DFT results

crystal & case & functional & result \\
\hline
α-cristobalite SiO2(101) with 4.9 single silanols per nm² & reaction O-SiMe3* + O3 → O-SiMe2(OOOMe)* (oxidant's insertion; following O-H* + SiMe3(NMe2) → O-SiMe3* + HNMe2; the grafted Si is bonded to one O of the surface), 1.63 nm² cell & r2SCAN+rVV10 & TS distance between the Si and O atoms that become bonded 1.88 Å; TS distance between the C and O atoms that become bonded 3.03 Å; transition-state interatomic distance of the Si–C bond broken in the reaction 2.14 Å; ν_i(TS), lower bound 186 cm-1 \\
Si(111) with a full layer of H, one on each top Si atom & etch step (*Si)SiH2Cl + H2O(g) → *SiH + SiH2Cl(OH)(g) (H2O breaking the last Si-Si back bond), 1.15 nm² cell & r2SCAN+rVV10 & silicon-oxygen distance in the transition-state geometry, for the bond that forms 1.79 Å; silicon-hydrogen distance in the transition-state geometry, for the bond that forms 2.06 Å; oxygen-hydrogen distance in the transition-state geometry, for the bond that breaks 1.07 Å; Si–Si distance at the saddle point, bond broken by the reaction 2.91 Å; ω_imag at the TS, lower bound on its absolute value 484 cm-1 \\